Computed values

Cu1 O4 S1 [P$\bar{4}$2c, #112], point defect Va$_{\mathrm{Cu}}^{0}$, simulation box of 24 atoms; DFT (PBEsol); average outward movement of the atoms coordinating the defect site 0.254 angstrom; maximum host-atom displacement 0.843 angstrom
O12 Si3 W1 Zn3 [R3, #146], point defect Li$_{\mathrm{Zn}}$, 1 of 6 replaced; HSE06 hybrid DFT; ΔE$_{sub}$ 1.0 eV
Hg1 S4 Se1 Zn4 [Cm, #8], point defect Va$_{\mathrm{Zn}}^{0}$ (site 4 of 4), simulation box of 30 atoms; HSE06 hybrid DFT; theoretical maximum bandgap in the neighbourhood of the Fermi energy 1.818 eV; theoretical electronic gap between occupied and empty levels 0.000 eV
S8 Sn3 Zr1 [Cm, #8]; r2SCAN+D3(BJ); ρ$_{calc}$ 4.224 g/cm3; nearest-neighbor distance averaged over all atoms 2.561 angstrom; lattice parameter along the a axis 24.54 angstrom; unit cell dimension b 3.656 angstrom; length of lattice vector c 6.371 angstrom; cell angle beta (conventional cell) 104.5 deg
C1 N3 Ti6 V2 [Cm, #8], point defect Pb$_{\mathrm{Ti}}$ (site 1 of 6), 1 of 18 replaced; DFT-LDA; DOS near E$_{F}$ (about ±0.4 eV) 0.667 states/eV per atom
TiV5 [Cmmm], (100) surface, 6.5 Å film; r2SCAN meta-GGA; nearest-neighbor distance averaged over all atoms 2.534 angstrom; distance between the top and bottom atomic planes of the slab 4.277 angstrom; shortest interatomic distance 2.494 angstrom
(10$\bar{1}$0) Co3 Ir1 Nb2 surface [P6$_{3}$/mmc, #194], film thickness 8.2 Å; r2SCAN meta-GGA; DOS near E$_{F}$ (about ±0.2 eV) 1.187 states/eV per atom
(100) Cl1 H1 O1 Rb2 surface [P2$_{1}$/m, #11], film thickness 12.5 Å; r2SCAN meta-GGA; EA 0.5 eV